At the MACE-MPA-0 (machine-learned potential) level, tetragonal BaLuCuAlO5 in P4mm, tetragonal shows a bulk modulus of 107 GPa.